α-Al2O3 in R-3c, Ta in an interstitial position (Ta_i), charge +1, spin 1, about S6 symmetry, nucleus: Al with 6 O at 1.85 to 1.98 Å, 5.15 Å from the atom with the most spin, mean of 6 alike
functional: DFT-HSE06
remark: the isotropic part lacks core polarization
principal ²⁷Al hyperfine value (smallest in size): 0.45 MHz
principal ²⁷Al hyperfine value (middle in size): 0.47 MHz
principal ²⁷Al hyperfine value (largest in size): 1.03 MHz

AlN, Al-site Mn (Mn_Al), charge +2, spin 1, about C3v symmetry, nucleus: Al with 4 N at 1.86 to 2.00 Å, 3.1 Å from the atom with the most spin, mean of 3 alike
functional: DFT-HSE06
remark: the isotropic part lacks core polarization
principal ²⁷Al hyperfine value (smallest in size): 6.10 MHz
principal ²⁷Al hyperfine value (middle in size): 6.34 MHz
principal ²⁷Al hyperfine value (largest in size): 9.66 MHz